We ran r2SCAN+rVV10 on CsScP$_2$Se$_2$S$_5$ (C2) and found that its band centre from the valence band top (filled shells, Se 4p) is -1.64 eV, its electrons per atom (filled shells, S 3p) is 4.6 and its band centre from the valence band top (filled shells, S 3p) is -2.43 eV.

When Cu2TeSeS2 (#36) is calculated with r²SCAN, the band centre from the valence band top (filled shells, Se 4p) is -3.45 eV, the electrons per atom (filled shells, S 3p) is 4.7 and the band centre from the valence band top (filled shells, S 3p) is -4.34 eV.

We ran r²SCAN on LaSeS (P2$_1$/c) and found that its band centre from the valence band top (filled shells, S 3p) is -2.99 eV.

When LiAgPbCl$_6$ (P$\bar{3}$1c) is calculated with r2SCAN+rVV10, the band centre from the valence band top (filled shells, Cl 3p) is -2.30 eV.

When K$_3$ScNp$_2$Te$_6$ (C2/m) is calculated with r2SCAN+rVV10, the band centre from the valence band top (filled shells, Np 5f) is -0.55 eV, the electrons per atom (filled shells, Te 5s) is 1.7, the band centre from the valence band top (filled shells, Te 5s) is -10.57 eV, the electrons per atom (filled shells, Te 5p) is 4.8 and the band centre from the valence band top (filled shells, Te 5p) is -2.17 eV.

When RbNa2CeCl6 (R3) is calculated with r2SCAN+U, the band centre from the valence band top (filled shells, Cl 3p) is -2.83 eV.

When Cs$_4$TlBr$_5$ (I4) is calculated with r2SCAN+rVV10, the band centre from the valence band top (filled shells, Br 4p) is -0.99 eV.

When Cs$_2$NbIBr$_5$ (I4mm) is calculated with r2SCAN+rVV10, the band centre from the valence band top (filled shells, Br 4p) is -3.28 eV.

We ran r2SCAN+rVV10 on K$_4$CaU$_3$S$_{12}$ (Im$\bar{3}$m) and found that its band centre from the valence band top (filled shells, S 3p) is -2.12 eV.

We ran r2SCAN+rVV10 on RbNaTl2I4 (P2/m) and found that its band centre from the valence band top (filled shells, I 5p) is -1.41 eV.

We ran r2SCAN+rVV10 on CuP$_4$Se$_3$Cl (P2$_1$/c) and found that its band centre from the valence band top (filled shells, Cl 3p) is -2.94 eV.

We ran r2SCAN+rVV10 on PTeCl$_9$ (Ima2) and found that its band centre from the valence band top (filled shells, Cl 3p) is -3.20 eV.

We ran r2SCAN+rVV10 on RbPbSbBr$_6$ (P312) and found that its band centre from the valence band top (filled shells, Sb 5s) is -7.34 eV, its electrons per atom (filled shells, Sb 5p) is 2.1, its electrons per atom (filled shells, Br 4p) is 5.4 and its band centre from the valence band top (filled shells, Br 4p) is -1.74 eV.

When K3Sb2Cl9 (P-3m1) is calculated with r2SCAN+rVV10, the band centre from the valence band top (filled shells, Cl 3p) is -3.21 eV.

We ran r2SCAN+rVV10 on Zn$_2$PaI$_8$ (C2/m) and found that its band centre from the valence band top (filled shells, I 5p) is -2.77 eV.

We ran r2SCAN+rVV10 on Fr$_2$RbAsCl$_6$ (Fm$\bar{3}$m) and found that its band centre from the valence band top (filled shells, Cl 3p) is -1.92 eV.